{"compound": "AgAl3Sb2Te2", "space_group": "P-4m2, tetragonal", "system": "temperature: 300", "method": "r2SCAN+rVV10", "maximum directional lattice thermal conductivity at 300 K from the Boltzmann transport equation with r2SCAN [W m-1 K-1]": 4.72, "Tr(κL)/3 of the isotopically pure material at 300 K (BTE, r2SCAN functional) [W m-1 K-1]": 3.64, "four-phonon contribution to the total scattering rate of heat-carrying phonons at 300 K (BTE, r2SCAN) [%]": 25.7, "Λ50 at 300 K (phonon BTE, r2SCAN) [nm]": 23.2, "lattice thermal conductivity κa at 300 K from r2SCAN BTE calculations [W m-1 K-1]": 4.72, "κ_lat,b (300 K, BTE, r2SCAN) [W m-1 K-1]": 4.72}
{"compound": "NaGa3SnP4", "space_group": "P3m1, trigonal", "system": "temperature: 300", "method": "r2SCAN+rVV10", "maximum directional lattice thermal conductivity at 300 K from the Boltzmann transport equation with r2SCAN [W m-1 K-1]": 12.42, "Tr(κL)/3 of the isotopically pure material at 300 K (BTE, r2SCAN functional) [W m-1 K-1]": 9.34, "four-phonon contribution to the total scattering rate of heat-carrying phonons at 300 K (BTE, r2SCAN) [%]": 13.4, "Λ50 at 300 K (phonon BTE, r2SCAN) [nm]": 41.2, "lattice thermal conductivity κa at 300 K from r2SCAN BTE calculations [W m-1 K-1]": 12.42, "κ_lat,b (300 K, BTE, r2SCAN) [W m-1 K-1]": 12.42}
{"compound": "Cd2AuGaTe4", "space_group": "I-42m, tetragonal", "system": "temperature: 300", "method": "r2SCAN+rVV10", "maximum directional lattice thermal conductivity at 300 K from the Boltzmann transport equation with r2SCAN [W m-1 K-1]": 0.65, "Tr(κL)/3 of the isotopically pure material at 300 K (BTE, r2SCAN functional) [W m-1 K-1]": 0.63, "four-phonon contribution to the total scattering rate of heat-carrying phonons at 300 K (BTE, r2SCAN) [%]": 37.6, "Λ50 at 300 K (phonon BTE, r2SCAN) [nm]": 9.6, "lattice thermal conductivity κa at 300 K from r2SCAN BTE calculations [W m-1 K-1]": 0.65, "κ_lat,b (300 K, BTE, r2SCAN) [W m-1 K-1]": 0.65}
{"compound": "Zn2InPSe2", "space_group": "R3m, rhombohedral", "system": "temperature: 300", "method": "r2SCAN+rVV10", "maximum directional lattice thermal conductivity at 300 K from the Boltzmann transport equation with r2SCAN [W m-1 K-1]": 13.79, "Tr(κL)/3 of the isotopically pure material at 300 K (BTE, r2SCAN functional) [W m-1 K-1]": 13.83, "four-phonon contribution to the total scattering rate of heat-carrying phonons at 300 K (BTE, r2SCAN) [%]": 17.3, "Λ50 at 300 K (phonon BTE, r2SCAN) [nm]": 116.4, "lattice thermal conductivity κa at 300 K from r2SCAN BTE calculations [W m-1 K-1]": 13.79, "κ_lat,b (300 K, BTE, r2SCAN) [W m-1 K-1]": 13.79}
{"compound": "Th3P4-type Th3As4", "system": "temperature: 300", "method": "DFT-r2SCAN", "maximum directional lattice thermal conductivity at 300 K from the Boltzmann transport equation with r2SCAN [W m-1 K-1]": 3.30, "Tr(κL)/3 of the isotopically pure material at 300 K (BTE, r2SCAN functional) [W m-1 K-1]": 3.30, "four-phonon contribution to the total scattering rate of heat-carrying phonons at 300 K (BTE, r2SCAN) [%]": 3.8, "Λ50 at 300 K (phonon BTE, r2SCAN) [nm]": 29.4, "lattice thermal conductivity κa at 300 K from r2SCAN BTE calculations [W m-1 K-1]": 3.30, "κ_lat,b (300 K, BTE, r2SCAN) [W m-1 K-1]": 3.30, "experiment": "thermal conductivity = 5.44 W/(m K)"}
{"compound": "Cu2HgSiTe4", "space_group": "I-42m, tetragonal", "system": "temperature: 300", "method": "r2SCAN+rVV10", "maximum directional lattice thermal conductivity at 300 K from the Boltzmann transport equation with r2SCAN [W m-1 K-1]": 2.85, "Tr(κL)/3 of the isotopically pure material at 300 K (BTE, r2SCAN functional) [W m-1 K-1]": 2.64, "four-phonon contribution to the total scattering rate of heat-carrying phonons at 300 K (BTE, r2SCAN) [%]": 22.4, "Λ50 at 300 K (phonon BTE, r2SCAN) [nm]": 85.0, "lattice thermal conductivity κa at 300 K from r2SCAN BTE calculations [W m-1 K-1]": 2.85, "κ_lat,b (300 K, BTE, r2SCAN) [W m-1 K-1]": 2.85}
{"compound": "Pt2SeS", "space_group": "P-4m2, tetragonal", "system": "temperature: 300", "method": "DFT-r2SCAN", "maximum directional lattice thermal conductivity at 300 K from the Boltzmann transport equation with r2SCAN [W m-1 K-1]": 50.44, "Tr(κL)/3 of the isotopically pure material at 300 K (BTE, r2SCAN functional) [W m-1 K-1]": 49.17, "four-phonon contribution to the total scattering rate of heat-carrying phonons at 300 K (r2SCAN) [%]": 9, "Λ50 at 300 K (phonon BTE, r2SCAN) [nm]": 214.8, "lattice thermal conductivity κa at 300 K from r2SCAN BTE calculations [W m-1 K-1]": 50.44, "κ_lat,b (300 K, BTE, r2SCAN) [W m-1 K-1]": 50.44}
{"compound": "Cd2GeSiP4", "space_group": "I-4", "method": "DFT-r2SCAN", "maximum directional lattice thermal conductivity at 300 K from the Boltzmann transport equation with r2SCAN [W m-1 K-1]": 13.32}